Calculated properties

| Crystal | Case | Method | Remark | Eigenvalue of A(³¹P) closest to zero [MHz] | Middle principal phosphorus-31 HFC value by magnitude [MHz] | Largest-magnitude eigenvalue of A(³¹P) [MHz] |
|---|---|---|---|---|---|---|
| InP | Fe replacing In (FeIn), charge -1, spin 2, about D2d symmetry, nucleus: P with 1 Fe at 2.43 Å and 3 In at 2.54 to 2.55 Å, 2.43 Å from the atom with the most spin, mean of 4 alike | HSE06 | the isotropic part lacks core polarization | 22.0 | 22.6 | 25.6 |